CsRe3S4Br2 (P21/c)
functional: hybrid DFT (HSE06)
calculated smallest direct band-gap energy E<sub>g</sub>,dir: 2.76 eV
calculated E<sub>g</sub>^SOC: 2.52 eV
calculated lowest direct bandgap including spin-orbit interaction: 2.66 eV